Relaxed structures from a DFT study of IrCl adsorbed on Ir(111) precovered with 3.9 N per nm²

They can include metastable forms and reference structures, such as a clean host or a free molecule. Learned potentials proposed many of the starting structures, and made any amorphous part.

A slab (ClIr97N4), relaxed in rev-vdW-DF2 with the first 64 atoms held:
102
Lattice="10.9144 0 0 -5.4572 9.4522 0 0 0 27.5" pbc="T T F"
Ir 1.364 0.788 6
Ir 4.093 0.788 6
Ir 6.822 0.788 6
Ir 9.55 0.788 6
Ir 0 3.151 6
Ir 2.729 3.151 6
Ir 5.457 3.151 6
Ir 8.186 3.151 6
Ir -1.364 5.514 6
Ir 1.364 5.514 6
Ir 4.093 5.514 6
Ir 6.822 5.514 6
Ir -2.729 7.877 6
Ir 0 7.877 6
Ir 2.729 7.877 6
Ir 5.457 7.877 6
Ir 0 0 8.228
Ir 2.729 0 8.228
Ir 5.457 0 8.228
Ir 8.186 0 8.228
Ir -1.364 2.363 8.228
Ir 1.364 2.363 8.228
Ir 4.093 2.363 8.228
Ir 6.822 2.363 8.228
Ir -2.729 4.726 8.228
Ir 0 4.726 8.228
Ir 2.729 4.726 8.228
Ir 5.457 4.726 8.228
Ir -4.093 7.089 8.228
Ir -1.364 7.089 8.228
Ir 1.364 7.089 8.228
Ir 4.093 7.089 8.228
Ir 0 1.575 10.456
Ir 2.729 1.575 10.456
Ir 5.457 1.575 10.456
Ir 8.186 1.575 10.456
Ir -1.364 3.938 10.456
Ir 1.364 3.938 10.456
Ir 4.093 3.938 10.456
Ir 6.822 3.938 10.456
Ir -2.729 6.301 10.456
Ir 0 6.301 10.456
Ir 2.729 6.301 10.456
Ir 5.457 6.301 10.456
Ir -4.093 8.665 10.456
Ir -1.364 8.665 10.456
Ir 1.364 8.665 10.456
Ir 4.093 8.665 10.456
Ir 1.364 0.788 12.684
Ir 4.093 0.788 12.684
Ir 6.822 0.788 12.684
Ir 9.55 0.788 12.684
Ir 0 3.151 12.684
Ir 2.729 3.151 12.684
Ir 5.457 3.151 12.684
Ir 8.186 3.151 12.684
Ir -1.364 5.514 12.684
Ir 1.364 5.514 12.684
Ir 4.093 5.514 12.684
Ir 6.822 5.514 12.684
Ir -2.729 7.877 12.684
Ir 0 7.877 12.684
Ir 2.729 7.877 12.684
Ir 5.457 7.877 12.684
Ir 8.186 0 14.849
Ir 4.092 2.361 14.847
Ir -4.087 7.09 14.846
Ir -0.001 0.001 14.921
Ir 5.467 0.009 14.895
Ir -1.35 2.346 14.918
Ir 1.37 2.358 14.889
Ir 6.818 2.353 14.893
Ir -2.712 4.723 14.906
Ir 0.002 4.723 14.86
Ir 2.723 4.707 14.907
Ir 5.469 4.726 14.921
Ir -1.359 7.081 14.905
Ir 1.372 7.085 14.932
Ir 4.103 7.101 14.896
Ir -2.716 9.445 14.929
Ir 0.048 1.559 17.123
Ir 5.472 1.572 17.135
Ir 1.412 3.941 17.133
Ir 6.86 3.913 17.067
Ir -2.717 6.299 17.138
Ir 2.781 6.268 17.072
Ir -1.316 8.643 17.074
Ir 4.1 8.661 17.135
Ir 2.705 1.545 17.166
Ir 8.168 1.624 17.159
Ir -1.436 3.927 17.158
Ir 4.113 3.993 17.162
Ir 5.418 6.29 17.162
Ir -0.001 6.364 17.186
Ir 1.323 8.64 17.168
Ir -4.098 8.725 17.166
N 8.182 0.001 18.261
N 4.104 2.368 18.263
N 0.007 4.725 18.332
N -4.086 7.1 18.26
Ir 0.005 3.03 19.244
Cl 0.024 1.706 20.988

A slab (ClIr97N4), relaxed in rev-vdW-DF2 with the first 64 atoms held:
102
Lattice="10.9144 0 0 -5.4572 9.4522 0 0 0 27.5" pbc="T T F"
Ir 1.364 0.788 6
Ir 4.093 0.788 6
Ir 6.822 0.788 6
Ir 9.55 0.788 6
Ir 0 3.151 6
Ir 2.729 3.151 6
Ir 5.457 3.151 6
Ir 8.186 3.151 6
Ir -1.364 5.514 6
Ir 1.364 5.514 6
Ir 4.093 5.514 6
Ir 6.822 5.514 6
Ir -2.729 7.877 6
Ir 0 7.877 6
Ir 2.729 7.877 6
Ir 5.457 7.877 6
Ir 0 0 8.228
Ir 2.729 0 8.228
Ir 5.457 0 8.228
Ir 8.186 0 8.228
Ir -1.364 2.363 8.228
Ir 1.364 2.363 8.228
Ir 4.093 2.363 8.228
Ir 6.822 2.363 8.228
Ir -2.729 4.726 8.228
Ir 0 4.726 8.228
Ir 2.729 4.726 8.228
Ir 5.457 4.726 8.228
Ir -4.093 7.089 8.228
Ir -1.364 7.089 8.228
Ir 1.364 7.089 8.228
Ir 4.093 7.089 8.228
Ir 0 1.575 10.456
Ir 2.729 1.575 10.456
Ir 5.457 1.575 10.456
Ir 8.186 1.575 10.456
Ir -1.364 3.938 10.456
Ir 1.364 3.938 10.456
Ir 4.093 3.938 10.456
Ir 6.822 3.938 10.456
Ir -2.729 6.301 10.456
Ir 0 6.301 10.456
Ir 2.729 6.301 10.456
Ir 5.457 6.301 10.456
Ir -4.093 8.665 10.456
Ir -1.364 8.665 10.456
Ir 1.364 8.665 10.456
Ir 4.093 8.665 10.456
Ir 1.364 0.788 12.684
Ir 4.093 0.788 12.684
Ir 6.822 0.788 12.684
Ir 9.55 0.788 12.684
Ir 0 3.151 12.684
Ir 2.729 3.151 12.684
Ir 5.457 3.151 12.684
Ir 8.186 3.151 12.684
Ir -1.364 5.514 12.684
Ir 1.364 5.514 12.684
Ir 4.093 5.514 12.684
Ir 6.822 5.514 12.684
Ir -2.729 7.877 12.684
Ir 0 7.877 12.684
Ir 2.729 7.877 12.684
Ir 5.457 7.877 12.684
Ir 4.092 2.361 14.849
Ir 2.731 9.45 14.847
Ir 0.003 0.016 14.929
Ir 5.468 -0.001 14.898
Ir 6.814 2.346 14.895
Ir 1.378 2.363 14.894
Ir 9.554 2.35 14.911
Ir -2.723 4.736 14.887
Ir 0 4.722 14.872
Ir 2.729 4.71 14.891
Ir 5.473 4.725 14.914
Ir -4.084 7.097 14.851
Ir -1.354 7.077 14.913
Ir 1.378 7.08 14.926
Ir 4.105 7.103 14.898
Ir -2.713 9.445 14.936
Ir 0.053 1.611 17.134
Ir 5.47 1.561 17.134
Ir -1.438 3.912 17.087
Ir 6.862 3.911 17.057
Ir -2.681 6.271 17.146
Ir 2.805 6.278 17.059
Ir -1.299 8.611 17.082
Ir 4.114 8.671 17.145
Ir 2.707 1.55 17.167
Ir 8.171 1.602 17.159
Ir 1.408 3.988 17.171
Ir 4.126 3.99 17.152
Ir 5.435 6.293 17.153
Ir 1.326 8.626 17.171
Ir -4.09 8.729 17.17
Ir -0.007 6.287 17.252
N -4.059 7.095 18.245
N 4.106 2.37 18.259
N 2.722 9.442 18.265
N 0.656 5.012 18.685
Ir -0.164 3.39 19.178
Cl -1.036 2.59 21.042

A slab (ClIr97N4), relaxed in rev-vdW-DF2 with the first 64 atoms held:
102
Lattice="10.9144 0 0 -5.4572 9.4522 0 0 0 27.5" pbc="T T F"
Ir 1.364 0.788 6
Ir 4.093 0.788 6
Ir 6.822 0.788 6
Ir 9.55 0.788 6
Ir 0 3.151 6
Ir 2.729 3.151 6
Ir 5.457 3.151 6
Ir 8.186 3.151 6
Ir -1.364 5.514 6
Ir 1.364 5.514 6
Ir 4.093 5.514 6
Ir 6.822 5.514 6
Ir -2.729 7.877 6
Ir 0 7.877 6
Ir 2.729 7.877 6
Ir 5.457 7.877 6
Ir 0 0 8.228
Ir 2.729 0 8.228
Ir 5.457 0 8.228
Ir 8.186 0 8.228
Ir -1.364 2.363 8.228
Ir 1.364 2.363 8.228
Ir 4.093 2.363 8.228
Ir 6.822 2.363 8.228
Ir -2.729 4.726 8.228
Ir 0 4.726 8.228
Ir 2.729 4.726 8.228
Ir 5.457 4.726 8.228
Ir -4.093 7.089 8.228
Ir -1.364 7.089 8.228
Ir 1.364 7.089 8.228
Ir 4.093 7.089 8.228
Ir 0 1.575 10.456
Ir 2.729 1.575 10.456
Ir 5.457 1.575 10.456
Ir 8.186 1.575 10.456
Ir -1.364 3.938 10.456
Ir 1.364 3.938 10.456
Ir 4.093 3.938 10.456
Ir 6.822 3.938 10.456
Ir -2.729 6.301 10.456
Ir 0 6.301 10.456
Ir 2.729 6.301 10.456
Ir 5.457 6.301 10.456
Ir -4.093 8.665 10.456
Ir -1.364 8.665 10.456
Ir 1.364 8.665 10.456
Ir 4.093 8.665 10.456
Ir 1.364 0.788 12.684
Ir 4.093 0.788 12.684
Ir 6.822 0.788 12.684
Ir 9.55 0.788 12.684
Ir 0 3.151 12.684
Ir 2.729 3.151 12.684
Ir 5.457 3.151 12.684
Ir 8.186 3.151 12.684
Ir -1.364 5.514 12.684
Ir 1.364 5.514 12.684
Ir 4.093 5.514 12.684
Ir 6.822 5.514 12.684
Ir -2.729 7.877 12.684
Ir 0 7.877 12.684
Ir 2.729 7.877 12.684
Ir 5.457 7.877 12.684
Ir -1.367 2.37 14.85
Ir -2.726 9.448 14.839
Ir 0.01 0.009 14.892
Ir 1.356 2.349 14.886
Ir 4.105 2.353 14.92
Ir 6.84 2.381 14.911
Ir -2.726 4.72 14.863
Ir -0.002 4.721 14.937
Ir 2.737 4.721 14.906
Ir 5.467 4.723 14.891
Ir -4.083 7.074 14.928
Ir -1.36 7.088 14.914
Ir 1.374 7.081 14.851
Ir 4.101 7.078 14.895
Ir -0.004 9.446 14.902
Ir 2.737 9.442 14.918
Ir 0.005 1.563 17.14
Ir 5.51 1.576 17.075
Ir 1.381 3.896 17.071
Ir 4.006 3.871 17.131
Ir -2.699 6.303 17.133
Ir -0.001 6.298 17.143
Ir 5.441 6.4 17.142
Ir -1.359 8.662 17.144
Ir 4.132 8.652 17.066
Ir 8.145 1.522 17.16
Ir 2.715 1.61 17.158
Ir -1.321 3.948 17.23
Ir 6.766 3.92 17.227
Ir 2.767 6.273 17.166
Ir -4.125 8.646 17.153
Ir 1.355 8.717 17.167
N 2.726 0.001 18.276
N 9.533 2.228 18.311
N 8.143 4.791 18.335
N 1.376 7.101 18.265
Ir 5.101 4.913 19.046
Cl 4.731 5.094 21.201

A slab (ClIr97N4), relaxed in rev-vdW-DF2 with the first 64 atoms held:
102
Lattice="10.9144 0 0 -5.4572 9.4522 0 0 0 27.5" pbc="T T F"
Ir 1.364 0.788 6
Ir 4.093 0.788 6
Ir 6.822 0.788 6
Ir 9.55 0.788 6
Ir 0 3.151 6
Ir 2.729 3.151 6
Ir 5.457 3.151 6
Ir 8.186 3.151 6
Ir -1.364 5.514 6
Ir 1.364 5.514 6
Ir 4.093 5.514 6
Ir 6.822 5.514 6
Ir -2.729 7.877 6
Ir 0 7.877 6
Ir 2.729 7.877 6
Ir 5.457 7.877 6
Ir 0 0 8.228
Ir 2.729 0 8.228
Ir 5.457 0 8.228
Ir 8.186 0 8.228
Ir -1.364 2.363 8.228
Ir 1.364 2.363 8.228
Ir 4.093 2.363 8.228
Ir 6.822 2.363 8.228
Ir -2.729 4.726 8.228
Ir 0 4.726 8.228
Ir 2.729 4.726 8.228
Ir 5.457 4.726 8.228
Ir -4.093 7.089 8.228
Ir -1.364 7.089 8.228
Ir 1.364 7.089 8.228
Ir 4.093 7.089 8.228
Ir 0 1.575 10.456
Ir 2.729 1.575 10.456
Ir 5.457 1.575 10.456
Ir 8.186 1.575 10.456
Ir -1.364 3.938 10.456
Ir 1.364 3.938 10.456
Ir 4.093 3.938 10.456
Ir 6.822 3.938 10.456
Ir -2.729 6.301 10.456
Ir 0 6.301 10.456
Ir 2.729 6.301 10.456
Ir 5.457 6.301 10.456
Ir -4.093 8.665 10.456
Ir -1.364 8.665 10.456
Ir 1.364 8.665 10.456
Ir 4.093 8.665 10.456
Ir 1.364 0.788 12.684
Ir 4.093 0.788 12.684
Ir 6.822 0.788 12.684
Ir 9.55 0.788 12.684
Ir 0 3.151 12.684
Ir 2.729 3.151 12.684
Ir 5.457 3.151 12.684
Ir 8.186 3.151 12.684
Ir -1.364 5.514 12.684
Ir 1.364 5.514 12.684
Ir 4.093 5.514 12.684
Ir 6.822 5.514 12.684
Ir -2.729 7.877 12.684
Ir 0 7.877 12.684
Ir 2.729 7.877 12.684
Ir 5.457 7.877 12.684
Ir 6.828 2.363 14.84
Ir 5.474 0.008 14.9
Ir 8.191 0.002 14.905
Ir 1.372 2.361 14.932
Ir 4.106 2.381 14.908
Ir 9.549 2.355 14.908
Ir 0.005 4.731 14.88
Ir 2.727 4.73 14.858
Ir 5.458 4.716 14.928
Ir 8.183 4.715 14.918
Ir -1.364 7.083 14.904
Ir 1.363 7.08 14.883
Ir 4.102 7.087 14.935
Ir 6.818 7.086 14.852
Ir -2.74 9.435 14.91
Ir 5.46 9.442 14.853
Ir 2.778 1.531 17.065
Ir -1.316 3.943 17.084
Ir 6.832 3.931 17.144
Ir -0.031 6.323 17.128
Ir 5.476 6.258 17.144
Ir 2.76 6.367 17.147
Ir 1.376 8.622 17.079
Ir -1.317 8.67 17.072
Ir 5.409 1.535 17.17
Ir -0.008 1.61 17.152
Ir 8.196 1.561 17.151
Ir 1.319 3.868 17.156
Ir 4.097 3.93 17.151
Ir -2.653 6.254 17.156
Ir -4.042 8.678 17.237
Ir 4.043 8.668 17.158
N 10.829 0.046 18.303
N 6.808 2.335 18.271
N 2.704 4.727 18.346
N 6.858 6.966 18.293
Ir 1.233 5.589 19.236
Cl 0.089 6.226 20.995
